First-principles data

Within ωB97M-V/SMD//B3LYP-D4, the first transition state in the aqueous cleavage of the Al-N bond of Al(OH)2(H2O)-NHAl(OH)2(H2O) (a cluster model of AlN) by H2O2 (keeping its O-O bond) (3 further explicit waters, etchant at 1 mol/L, a path on which the metal first binds the new group; at this point: Al-O forms) is found to have a Wiberg bond index of the Al–N bond to the leaving group of 0.48, an IAO partial charge of the central Al of 1.54 e, an IAO-derived partial atomic charge on the N being displaced of -1.06 e and a forming-bond Al–O Wiberg index of 0.09.